Q: What does GGA-PBE give for BaI2 [Pnma]?
A: The density ρ is 4.26 g/cm^3 and the cohesive energy Ec is 3.34 eV per atom.
Experiment gives BaI2 (orthorhombic, Pnma) a density of 5.15 g/cm³ (298 K).